{"formula": "In2S2Te", "sg": "I41md", "xc": "LDA", "remark": "doubtful", "hole effective mass (harmonic mean over directions) [m_e]": 0.492}
{"formula": "CsTiO6Br", "sg": "P312", "xc": "PBEsol", "hole effective mass (harmonic mean over directions) [m_e]": 3.106, "Voigt–Reuss–Hill shear modulus [GPa]": 22.00, "isotropic Young's modulus in the Voigt–Reuss–Hill (VRH) scheme [GPa]": 58.31, "C11 [GPa]": 140.2, "C12 [GPa]": 82.40}
{"formula": "As2GaIn2P", "sg": "I-4m2, No. 119", "xc": "TASK", "hole effective mass (harmonic mean over directions) [m_e]": 0.150}
{"formula": "C7PbSi6", "sg": "R3m, No. 160", "xc": "GFN1-xTB (tight binding)", "hole effective mass (harmonic mean over directions) [m_e]": 1.581}